Computed values

At the r2SCAN ΔSCF on r2SCAN+rVV10 geometries level, a surface O atom (bonded to H and Al, and to Al of the adsorbate; 0.5 Å below the adsorbate-free surface's top heavy atom) beside the adsorbed product of the step O-H* + AlMe3 → O-AlMe2* + CH4 on amorphous Al2O3 bearing 7.2 OH groups per square nanometer (θ = 0.90 nm⁻²) (remark: its lab check passed, but had no case like this; one small patch, and a learned potential made the glass; the surface is metastable, as it has a lower form; the product may have lower forms) shows an EB(O 1s) (adsorbate-free surface E_vac = 0, calibrated to one experimental line) of 538.16 eV, an O 1s binding energy shift relative to the substrate peak of 2.13 eV, an initial-state component of the O 1s binding energy shift with respect to the substrate line of 1.16 eV and a core-hole screening contribution to the O 1s BE shift relative to the substrate signal of 0.97 eV.

At the PBEsol ΔSCF on r2SCAN+rVV10 geometries level, a surface Ni atom (bonded to 4 Si, and to N of the adsorbate; 0.2 Å above the adsorbate-free surface's top heavy atom; one of 2 alike) beside intact adsorbed Sn(NMe2)4 on bare NiSi(010), in the setting Pnma, whose b is the shortest axis (coverage 0.44 per nm²) (remark: its lab check passed, but had no case like this; the thin slab distorts; the surface is metastable, as it has a lower form; at best metastable, as a reacted form is lower) shows a Ni 2p3/2 binding energy shift relative to the substrate peak of -0.69 eV.

According to DD-r2SCAN, Ag incorporated on the In sublattice (Ag_In) in c-indium sesquioxide (lowest-energy configuration for each charge state) (remark: the supercell may bias an open shell's anisotropy; not checked against measurements) has a lowest principal value of the elastic dipole tensor for q = +1, EF = E_VBM (positive = expansive) of -5.7 eV, an intermediate principal value of the elastic dipole tensor (positive = expansive) for charge state +1, Fermi level at the VBM of -1.9 eV and a P1 in the +1 charge state for EF = Ev (elastic dipole principal values ordered P1 ≥ P2 ≥ P3, positive for dilatation of the crystal) of -0.5 eV.

At the r2SCAN+rVV10 level, the reaction O-H* + Zr(OtBu)4 → O-Zr(OtBu)3* + tBuOH (first ligand exchange) on hydroxylated ZrO2(-111) of the monoclinic phase, with 4.5 bridging OH groups per nm² (A_cell = 1.33 nm²) shows a d_Zr–O (newly formed bond, final state) of 2.01 Å.